{"compound": "Hf4O", "space_group": "Cmce", "method": "r²SCAN", "bulk modulus [GPa]": 146}
{"compound": "TiV2O4", "space_group": "Fd-3m", "method": "r2SCAN+U", "bulk modulus [GPa]": 181}
{"compound": "BaSb2O6", "space_group": "P-31m", "method": "r²SCAN", "bulk modulus [GPa]": 96}
{"compound": "K3O3N", "space_group": "I4cm", "method": "r²SCAN", "bulk modulus [GPa]": 25}
{"compound": "W2Y2O7", "space_group": "C2/m", "method": "r2SCAN+U+rVV10", "bulk modulus [GPa]": 198}
{"compound": "InAsS4", "space_group": "I-4", "method": "r²SCAN", "bulk modulus [GPa]": 19}
{"compound": "AgLi3F6", "space_group": "R3", "method": "r²SCAN", "bulk modulus [GPa]": 60}
{"compound": "MgK2Br4", "space_group": "Cmmm", "method": "r2SCAN+rVV10", "bulk modulus [GPa]": 15}
{"compound": "Sc2GeSe", "space_group": "R-3m", "method": "r²SCAN", "bulk modulus [GPa]": 80}
{"compound": "Mn5Ga6", "space_group": "C2/m", "method": "r²SCAN", "bulk modulus [GPa]": 82}
{"compound": "Ag2KCl3", "space_group": "Immm", "method": "r2SCAN+rVV10", "bulk modulus [GPa]": 30}
{"compound": "α-AlLiO2", "space_group": "R-3m", "method": "r²SCAN", "bulk modulus [GPa]": 156}
{"compound": "Ni3Fe5", "space_group": "Cmmm", "method": "r²SCAN", "bulk modulus [GPa]": 180}
{"compound": "CaSbO2I", "space_group": "Cmcm", "method": "r2SCAN+rVV10", "bulk modulus [GPa]": 52}
{"compound": "Ba2OI2", "space_group": "Ibam", "method": "r²SCAN", "bulk modulus [GPa]": 25}
{"compound": "Al2BaH8", "space_group": "P4/mnc", "method": "r²SCAN", "bulk modulus [GPa]": 35}